crystal & space group & functional & energy of formation [eV/atom] \\
\hline
orthorhombic Ta$_{20}$Os$_{7}$Au$_{3}$ & Amm2, #38 & r²SCAN & -0.30 \\
orthorhombic ErYSeO$_{6}$ & P2$_{1}$2$_{1}$2$_{1}$, #19 & r2SCAN+rVV10 & -2.60 \\
orthorhombic CuSc$_{2}$Te$_{2}$F$_{4}$ & Pmm2, #25 & r2SCAN+rVV10 & -2.75 \\
hexagonal MgPtGa & P6$_{3}$/mmc, #194 & r²SCAN & -0.73 \\